HSE06-D3(BJ) on r2SCAN+rVV10 geometries gives a parallel bilayer of BN in Ab Bc stacking (at +4% biaxial strain, sites lettered from the bottom, anions in capitals) (remark: not checked against measurements) an electrostatic potential step (vacuum above minus below) of 134.7 mV.
HSE06-D3(BJ) on r2SCAN+rVV10 geometries predicts that a bilayer of MoSSe (S-Mo-Se from the bottom) on MoSe2 midway between AbA BcB and AbA CaC stacking (sites lettered from the bottom, anions in capitals, strained to a common lattice) (remark: not checked against measurements) has an electrostatic potential step (vacuum above minus below) of 713.0 mV.
optB86b-vdW gives a bilayer of H-MoSTe (Te-Mo-S from the bottom) on WSe2 in AbA AbA stacking (stacking written from the bottom layer up, anion sites capitalized, lattice mismatch fully accommodated by strain) (remark: not checked against measurements) an electrostatic potential step (vacuum above minus below) of -1396.7 mV.
HSE06-D3(BJ) on r2SCAN+rVV10 geometries predicts that a 5-layer stack of MoS2 in AbA BcB CbC BcB CaC stacking (stacking written from the bottom layer up, anion sites capitalized) (remark: not checked against measurements) has an electrostatic potential step (vacuum above minus below) of -102.0 mV and an out-of-plane 2D polarization (positive upward) of -0.903 pC/m.
HSE06-D3(BJ) on r2SCAN+rVV10 geometries gives two-layer SnSe2 with antiparallel alignment and atomic planes ordered AbC AcB from bottom to top (at 2 GPa vertical pressure, sites listed from the bottom up, capitals for anions) (remark: not checked against measurements) an electrostatic potential step (vacuum above minus below) of 32.0 mV.
HSE06-D3(BJ) on r2SCAN+rVV10 geometries predicts that an antiparallel bilayer of PtSe2 on HfSe2 in AbC CbA stacking (stacking written from the bottom layer up, anion sites capitalized, lattice mismatch fully accommodated by strain) (remark: not checked against measurements) has an electrostatic potential step (vacuum above minus below) of 77.7 mV.
optB86b-vdW gives an antiparallel bilayer of PtSe2 on GaSe midway between AbbA BaC and AbbA CbA stacking (stacking written from the bottom layer up, anion sites capitalized, lattice mismatch fully accommodated by strain) (remark: not checked against measurements) an electrostatic potential step (vacuum above minus below) of -151.3 mV.
rev-vdW-DF2 gives double-layer WSSe with AbA BcB stacking order and Se-terminated outer surfaces (planes Se, W, S, S, W, Se) (stacking written from the bottom layer up, anion sites capitalized) (remark: not checked against measurements) an electrostatic potential step (vacuum above minus below) of -72.9 mV, an interlayer shear mode of rigid layers of 16.6 cm-1, an interlayer breathing mode of rigid layers of 28.0 cm-1, a splitting of the top two valence bands at K of 78 meV and a mean electrostatic potential at the upper layer's atoms minus the lower's of -72.1 mV.
rev-vdW-DF2 gives a 0°-aligned WS2/WS2 bilayer (bottom layer AbA, top layer BcB) (under +2% biaxial strain, stacking listed bottom to top, anions in uppercase) (remark: not checked against measurements) an electrostatic potential step (vacuum above minus below) of -67.7 mV, an interlayer shear mode of rigid layers of 17.9 cm-1, an interlayer breathing mode of rigid layers of 30.0 cm-1, a splitting of the top two valence bands at K of 76 meV and a mean electrostatic potential at the upper layer's atoms minus the lower's of -67.2 mV.
optB86b-vdW gives an antiparallel bilayer of HfS2 on H-MoTe2 midway between AbA BaC and AbA CbA stacking (sites lettered from the bottom, anions in capitals, strained to a common lattice) (remark: not checked against measurements; rough, as the gap is nearly or fully closed) an electrostatic potential step (vacuum above minus below) of -310.9 mV.
rev-vdW-DF2 in Quantum ESPRESSO on VASP's geometries predicts that a parallel bilayer of ZrS2 on H-MoTe2 in AbA BcA stacking (stacking written from the bottom layer up, anion sites capitalized, lattice mismatch fully accommodated by strain) (remark: not checked against measurements; rough, as the gap is nearly or fully closed) has an electrostatic potential step (vacuum above minus below) of -430.8 mV.
optB86b-vdW gives an antiparallel bilayer of CdBr2 on InSe midway between AbbA BaC and AbbA CbA stacking (stacking written from the bottom layer up, anion sites capitalized, lattice mismatch fully accommodated by strain) (remark: not checked against measurements) an electrostatic potential step (vacuum above minus below) of 59.2 mV.